## CTe2 (Ibam)
r²SCAN+D3(BJ) results
computed VBM–CBM gap: 0.48 eV

## Ni2CuAl (P4/mmm)
r²SCAN+rVV10 results
cell volume per atom: 11.1 A^3/atom